Computed values

Within RPBE//rev-vdW-DF2, the dissociation step Ti(C₆H₆)₂(a) → Ti(C₆H₆)(a) + C₆H₆(a) on the Si-terminated C49-TiSi₂(021) slab (bulk cell with a < c < b) (remark: the path may rise further; only an estimate, as no saddle converged; the reactant is unbound in this method, so this means little) is found to have an activation barrier relative to the adsorbed reactant of 0.31 eV.
a single Hf-for-Ti substitution 3.1 Å under the mixed Si–Ti termination of TiSi(210) (cell axes ordered b < c < a) was studied in rev-vdW-DF2 (remark: this method missed its lab check on pure metals), where its formation energy of substitutional Hf on the Ti site (referenced to the elemental solids) equals 0.02 eV and its segregation energy relative to the equivalent site 5.1 Å below the surface (negative if this site is favored) equals -0.09 eV.
Within rev-vdW-DF2, the PtSSe-on-SnS₂ bilayer, AbC BcA stacked, with the PtSSe layer ordered S-Pt-Se upward (site order bottom to top, uppercase = anion, coherently strained layers) (remark: not checked against measurements) is found to have a potential step ΔV (upper minus lower vacuum) of 662.4 mV, an in-plane rigid-layer mode frequency of 18.3 cm^-1 and an interlayer breathing mode of rigid layers of 32.5 cm^-1.
Within PBEsol at r2SCAN's lattice, P on Te's site next to a vacancy of Te in zinc-blende CdTe (space group F-43m) (charge +1, Cs symmetry) is found to have an average P–Cd bond length (4 bonds of the defect P, 64-site supercell, single k-point) of 2.504 Å.